HSE06 run on 8H-ZnS [P63mc] finished: valence band complexity factor N_v*K* from HSE06 = 1.2, hole mass m_h along the lowest-mass direction with the HSE06 hybrid functional = 1.13 m_0, HSE06 hole effective mass along the heaviest direction = 1.21 m_0, HSE06 minimum direct VB1–VB2 splitting near the VBM = 0.00 eV, assured N_v*K* for holes (HSE06) = 1.2, assured m*_DOS,h (HSE06) = 1.29 m_0
HSE06 run on ordered Cd0.125Zn0.875Se [#216] finished: valence band complexity factor N_v*K* from HSE06 = 1.9, hole mass m_h along the lowest-mass direction with the HSE06 hybrid functional = 0.71 m_0, HSE06 hole effective mass along the heaviest direction = 0.71 m_0, HSE06 minimum direct VB1–VB2 splitting near the VBM = 0.00 eV, assured N_v*K* for holes (HSE06) = 1.9, assured m*_DOS,h (HSE06) = 1.09 m_0
HSE06 run on ordered CdTe0.25Se0.75 [#25] finished: valence band complexity factor N_v*K* from HSE06 = 1.3, hole mass m_h along the lowest-mass direction with the HSE06 hybrid functional = 0.20 m_0, HSE06 hole effective mass along the heaviest direction = 2.26 m_0, HSE06 minimum direct VB1–VB2 splitting near the VBM = 0.09 eV, assured N_v*K* for holes (HSE06) = 1.3, assured m*_DOS,h (HSE06) = 0.56 m_0
HSE06 run on chalcopyrite BeSnAs2 finished: valence band complexity factor N_v*K* from HSE06 = 0.8, hole mass m_h along the lowest-mass direction with the HSE06 hybrid functional = 0.30 m_0, HSE06 hole effective mass along the heaviest direction = 0.40 m_0, HSE06 minimum direct VB1–VB2 splitting near the VBM = 0.08 eV, assured N_v*K* for holes (HSE06) = 0.8, assured m*_DOS,h (HSE06) = 0.29 m_0